Simulation summary

| crystal | symmetry | case | theory | formation energy [eV per atom] |
|---|---|---|---|---|
| ZrPtZn | P63/mmc | - | DFT (r2SCAN) | -0.84 |
| SrMnO2 | P63mc | - | DFT (r2SCAN) | -2.32 |
| LaAl | Pm-3m | - | DFT (r2SCAN) | -0.38 |
| RbPuO4 | P4/mmm | - | DFT (r2SCAN) | -2.35 |
| Y2Cu4P5 | I4/mmm | - | DFT (r2SCAN) | -0.74 |
| BaCeF6 | Cmme | - | r²SCAN+U | -4.12 |
| SbAs | Fm-3m | - | DFT-PBE | 0.06 |
| Ruddlesden–Popper Sr3Ti2O7 | I4/mmm | - | DFT (r2SCAN) | -3.41 |
| CdMn2O3 | Cc | - | r²SCAN+U | -1.72 |
| GdNiB4 | Cmmm | - | DFT (r2SCAN) | -0.52 |
| LiMn3O6 | Pnnm | - | r²SCAN+U | -1.96 |
| KBC7 | P-6m2 | no spin | DFT (r2SCAN) | -0.13 |
| V2(PO4)3 | C2 | - | r²SCAN+U | -2.41 |
| Nb2BN | Cmcm | - | DFT (r2SCAN) | -1.06 |
| half-Heusler VRuSb | - | - | r²SCAN+rVV10 | -0.31 |
| Heusler Mn2VAl | - | - | DFT-PBE | -0.29 |
| TiRuTe | F-43m | - | DFT (r2SCAN) | -0.69 |
| Ni2FeSbO6 | R3 | - | r²SCAN+U | -1.51 |
| TaCo2Be | Fm-3m | - | DFT (r2SCAN) | -0.23 |
| Ti4MoAl5 | C2/m | - | DFT (r2SCAN) | -0.41 |
| MnCr4VS8 | P2/m | - | DFT (r2SCAN) | -1.10 |
| LuBiSe3 | R3m | - | r²SCAN+rVV10 | -1.23 |
| CsTaF6 | Fm-3m | - | hybrid DFT (HSE06) | -3.42 |
| EuTiO3 | Imma | - | DFT (r2SCAN) | -3.47 |